First-principles data

FePt5 in C2/m, Ni substituting for Pt (site 2 of 3), 1 in 40 by r²SCAN (remark: doubtful) → substitution energy 0.10 eV
HfCo6Ge4Si2 in P312, Zn replacing Ge (ZnGe) (site 1 of 3), 1/12 substitution by GGA-PBEsol → substitution energy 0.72 eV
Sc3Rh4Ga in R-3m, Cd replacing Ga (CdGa), 1/4 substitution by GGA-PBEsol → substitution energy 1.06 eV
Hf6IrSb2 in P31m, In substituting for Sb, 1 in 6 by optB88-vdW (remark: doubtful: it includes the strain energy of another functional's geometry) → substitution energy 1.07 eV
hexagonal-diamond Ge, substitutional Br dopant (BrGe), 1/48 substitution by WC (remark: doubtful: it includes the strain energy of another functional's geometry) → substitution energy 1.62 eV
Zr2NiGe2 in C2/m, Fe substituting for Ni, 1 in 6 by GGA-PBEsol → substitution energy 0.65 eV
In5GaP3As3 in Pm, Al substituting for In (site 2 of 5), 1 in 10 by HSE (remark: doubtful: it includes the strain energy of another functional's geometry) → substitution energy -0.69 eV
AgBiCr2O8 in I-4, W replacing Cr (WCr) (site 1 of 2), 1/8 substitution by r²SCAN+rVV10 → substitution energy -1.94 eV
Ti6Ir7Al16 in Fm-3m, Pd replacing Ir (PdIr) (site 1 of 2), 1/7 substitution by optB86b-vdW (remark: doubtful: it includes the strain energy of another functional's geometry) → substitution energy 0.18 eV
C15 TiCr2, Ca replacing Ti (CaTi), 1/8 substitution by r²SCAN → substitution energy 4.22 eV
Ca2Cu3O5 in Cmmm, Ba replacing Ca (BaCa), 1/8 substitution by r²SCAN+D3(BJ) → substitution energy 1.21 eV
Rh4SiP in R-3m, Sb replacing P (SbP), 1/4 substitution by LDA (remark: doubtful: it includes the strain energy of another functional's geometry) → substitution energy 2.26 eV
In6GaAs3Sb4 in P1, Te replacing As (TeAs) (next to 1 Ga and 3 In), 1/6 substitution by PET-OMat-S (machine-learned potential) → substitution energy -0.19 eV
perovskite CaTiO3 in Pnma, Ce replacing Ca (CeCa), 1/8 substitution by GGA-PBEsol → substitution energy -0.54 eV
ordered Sc0.625Al0.375N in P2/m, O replacing N (ON) (site 2 of 4), 1/16 substitution by HSE (remark: doubtful: it includes the strain energy of another functional's geometry) → substitution energy -2.51 eV
Nb5Ga4 in P63/mcm, In replacing Ga (InGa) (9-fold site), 1/16 substitution by GGA-PBEsol → substitution energy 1.05 eV